Calculated properties

r2SCAN gives the (11-20) surface of PbGeSi4 in P3m1 (6.1 Å film) a density of states within about 0.2 eV of the Fermi level of 0.244 states/eV per atom.

LDA gives a (100)-oriented film of Ga3Zr (about 10 Å thick, with Al for the outermost Ga) a density of states within about 0.2 eV of the Fermi level of 0.613 states/eV per atom.

PBE+D3(BJ) gives a two-dimensional crystal of NbPS2Sc in R3m (1 layer) a density of states within about 0.2 eV of the Fermi level of 0.426 states/eV per atom.

PBEsol predicts that a (001) film of Ti (about 12 Å thick) has a density of states within about 0.2 eV of the Fermi level of 2.135 states/eV per atom.

RPBE predicts that a (010)-oriented surface of orthorhombic CW2 (12.1 Å film) has a density of states within about 0.2 eV of the Fermi level of 0.531 states/eV per atom.

PBE predicts that a (10-10)-oriented surface of Mo2W in P-3m1 (7.6 Å film) has a density of states within about 0.2 eV of the Fermi level of 0.855 states/eV per atom.

LDA gives the (001) surface of tetragonal WSi2 in I4/mmm (15.6 Å film) a density of states within about 0.2 eV of the Fermi level of 0.366 states/eV per atom.

PBEsol gives a (100)-oriented film of NiSi (about 8 Å thick, with Ge for the outermost Si) a density of states within about 0.2 eV of the Fermi level of 0.561 states/eV per atom.

revPBE predicts that the (001) surface of beta-tin Si in I41/amd (16.5 Å film) has a density of states within about 0.2 eV of the Fermi level of 0.367 states/eV per atom.

PBE predicts that NbSc in P-6m2 has a density of states within about 0.2 eV of the Fermi level of 1.148 states/eV per atom and a mean Fermi velocity of 2.926 10⁵ m/s.

LDA (VWN) predicts that ordered Zr0.5Ti0.5N in Pmmn has a density of states within about 0.2 eV of the Fermi level of 0.376 states/eV per atom.

PBE gives a (110)-oriented surface of Al2CoRu in P4/mmm (4.1 Å film) a density of states within about 0.2 eV of the Fermi level of 1.441 states/eV per atom.

r2SCAN gives a (0001)-oriented film of Ir2Ni (about 13 Å thick ({111} on the underlying cubic axes)) a density of states within about 0.2 eV of the Fermi level of 0.982 states/eV per atom, a spin polarisation near the Fermi level of 11.77 % and a largest spin moment on one atom of 0.905 μB.

PBEsol gives a (110)-oriented surface of O2Ta in I41/amd (4.3 Å film) a density of states within about 0.2 eV of the Fermi level of 0.353 states/eV per atom.

vdW-DF-cx gives a (11-20)-oriented surface of NiPt in P-6m2 (8.0 Å film) a density of states within about 0.2 eV of the Fermi level of 1.646 states/eV per atom, a spin polarisation near the Fermi level of -55.68 % and a largest spin moment on one atom of 0.838 μB.

WC gives rutile VO2 in P42/mnm a density of states within about 0.2 eV of the Fermi level of 0.512 states/eV per atom, a spin polarisation near the Fermi level of 92.28 % and a largest spin moment on one atom of 1.005 μB.

optB88-vdW gives a (010)-oriented surface of ordered Zr0.5Ti0.5Si2 in Amm2 (5.4 Å film) a density of states within about 0.2 eV of the Fermi level of 0.804 states/eV per atom.

PBE+D4 gives Mg2Si2Zn in P2/c a density of states within about 0.2 eV of the Fermi level of 0.252 states/eV per atom.

LDA predicts that a (010)-oriented surface of HfN3Zr2 in Immm (9.1 Å film) has a density of states within about 0.2 eV of the Fermi level of 0.425 states/eV per atom.

LDA predicts that the (010) surface of Hf2CN in Pmmn (4.5 Å film) has a density of states within about 0.2 eV of the Fermi level of 0.311 states/eV per atom.

LDA gives a (10-10)-oriented surface of hcp Pb in P63/mmc (17.9 Å film) a density of states within about 0.2 eV of the Fermi level of 0.577 states/eV per atom.

optB88-vdW predicts that a (10-10)-oriented surface of MoN2Ta in P-3m1 (7.5 Å film) has a density of states within about 0.2 eV of the Fermi level of 0.454 states/eV per atom.

PBE gives a (11-20)-oriented surface of FeNi in R-3m (3.8 Å film) a density of states within about 0.2 eV of the Fermi level of 1.111 states/eV per atom, a spin polarisation near the Fermi level of -73.46 % and a largest spin moment on one atom of 2.915 μB.

PBE predicts that ordered TiSi0.5Ge0.5 in Cmmm has a density of states within about 0.2 eV of the Fermi level of 0.582 states/eV per atom.